zeta-Nb₂O₅, gold substituting for niobium (Au_Nb)
functional: r2SCAN
Bader charge of the Au atom (defect charge +4): 1.83 e
Bader charge of the Au atom (defect charge +3): 1.80 e
Bader charge of the Au atom (defect charge 0): 1.85 e
Bader charge of the Au atom (defect charge -2): 1.39 e
Bader charge of the Au atom (defect charge -3): 1.14 e
Bader charge of the Au atom (defect charge -4): 0.66 e